Calculated properties

PBE0-D3(BJ) predicts that gaseous ReI4 (remark: a ground state's spin is unsure) has a central-atom-to-ligand Re-I distance of 2.559 Å, a q(Re) of the central atom, IAO of 0.67 e and a central-atom Re charge from Bader charge analysis of 0.96 e.
ωB97X-D3(BJ) gives gaseous ReI2⁻ (quintet, anion of: rhenium diiodide) a center–ligand internuclear distance R(Re–I) of 2.610 Å and an angle I-Re-I of 180 degrees.